ωB97M-V//ωB97X-D3(BJ) gives the gas-phase dissociative ionization e⁻ + HfFCl2 → HfFCl + Cl⁺ + 2 e⁻ (remark: not checked against measurements) a thermochemical threshold energy at 0 K of 18.08 eV.